First-principles data

1. VGa4LiO8 in C2/m: r²SCAN+U ρ 5.54 g cm⁻³, E_compound − E_competing phases 16 meV per atom
2. NiAsSe in P213: r2SCAN ρ 7.08 g cm⁻³, E_compound − E_competing phases -12 meV per atom, cohesive energy (E_coh) 3.66 eV atom⁻¹, total DOS at the Fermi energy 0.52 per eV per atom; vs lab value: NiAsSe (jolliffeite, Pa-3): density = 7.1 g/cm³ (calculated from X-ray cell)
3. Ba3Co2FeO8 in P21/m: r²SCAN+U ρ 5.99 g cm⁻³, E_compound − E_competing phases 11 meV per atom
4. MnCaSrN3 in Cc: r2SCAN ρ 4.08 g cm⁻³, E_compound − E_competing phases 91 meV per atom, cohesive energy (E_coh) 4.44 eV atom⁻¹
5. MgMn2P2 in I4/mmm: r2SCAN ρ 4.82 g cm⁻³, E_compound − E_competing phases 126 meV per atom, cohesive energy (E_coh) 3.51 eV atom⁻¹, total DOS at the Fermi energy 0.30 per eV per atom
6. CuLa2Br in R-3m: r2SCAN ρ 5.90 g cm⁻³, E_compound − E_competing phases 44 meV per atom, cohesive energy (E_coh) 4.11 eV atom⁻¹, total DOS at the Fermi energy 0.88 per eV per atom
7. AlWB MAB phase: r2SCAN ρ 10.64 g cm⁻³, E_compound − E_competing phases -35 meV per atom, cohesive energy (E_coh) 6.24 eV atom⁻¹, total DOS at the Fermi energy 0.19 per eV per atom
8. LaBO3 in R3m: r2SCAN ρ 5.37 g cm⁻³, E_compound − E_competing phases 81 meV per atom, cohesive energy (E_coh) 6.99 eV atom⁻¹; vs lab value: LaBO3 (high-temperature monoclinic, P21/m): density = 5.06 g/cm³ (directly measured density)
9. spinel In2CdSe4 in Fd-3m: r²SCAN+rVV10 ρ 5.92 g cm⁻³, E_compound − E_competing phases -21 meV per atom, cohesive energy (E_coh) 3.20 eV atom⁻¹; vs lab value: In2CdSe4 (tetragonal pseudocubic, P-42m): density = 5.54 g/cm³
10. AlAuTe2 in I-42d: r²SCAN+rVV10 ρ 6.73 g cm⁻³, E_compound − E_competing phases 46 meV per atom, cohesive energy (E_coh) 3.44 eV atom⁻¹
11. Mn3CoO8 in Pm: r²SCAN+U ρ 4.97 g cm⁻³, E_compound − E_competing phases 46 meV per atom
12. Si2O13S3 in P63/m: r2SCAN ρ 2.13 g cm⁻³, cohesive energy (E_coh) 4.80 eV atom⁻¹
13. As2Te in P-3m1: r²SCAN+rVV10 ρ 5.96 g cm⁻³, E_compound − E_competing phases 56 meV per atom, cohesive energy (E_coh) 2.82 eV atom⁻¹, total DOS at the Fermi energy 0.09 per eV per atom
14. FeSbO2F4 in Cc: r²SCAN+U ρ 3.38 g cm⁻³, E_compound − E_competing phases 47 meV per atom
15. CdTlF3 in I4/mcm: PBE ρ 6.96 g cm⁻³, E_compound − E_competing phases -27 meV per atom, cohesive energy (E_coh) 3.27 eV atom⁻¹; vs lab value: CdTlF3 (perovskite (cubic), Pm-3m): density = 7.309 g/cm³ (298 K, X-ray)
16. NiCoMnSb in F-43m: r2SCAN ρ 8.79 g cm⁻³, E_compound − E_competing phases 171 meV per atom, cohesive energy (E_coh) 3.90 eV atom⁻¹, total DOS at the Fermi energy 0.58 per eV per atom